We ran hybrid DFT (HSE06) on the point defect V_Hf in ordered Hf0.5Zr0.5O2 in No. 7 (polar orthorhombic phase, Hf and Zr in alternate (001) planes, charge -3, spin 1/2, about C1 symmetry, nucleus: Zr with 7 O at 2.03 to 2.31 Å, 4.14 Å from the atom with the most spin) (remark: this charge is never the stable one) and found that its ⁹¹Zr nuclear quadrupole coupling constant (NQCC) is 23.6 MHz, its EFG asymmetry (Vxx − Vyy)/Vzz is 0.27, its net spin within the atom's Voronoi cell is 0.007 electrons, its PAW-sphere s spin population of the atom is 0.002 electrons, its net p-electron spin within the atom's projector augmented-wave sphere is 0.002 electrons and its d-orbital spin population in the atom's PAW sphere is 0.003 electrons.
We ran PBEsol on HSE06 geometries on the (V_O–V_O) defect complex in monoclinic zirconium(IV) oxide (charge +1, spin 1/2, on the O site with 4 Zr at a mean 2.21 Å and the O site with 3 Zr at a mean 2.09 Å, about C1 symmetry, nucleus: Zr with 5 O at 2.03 to 2.23 Å, 3.47 Å from the atom with the most spin) (remark: not checked against measurements) and found that its ⁹¹Zr nuclear quadrupole coupling constant (NQCC) is -45.5 MHz.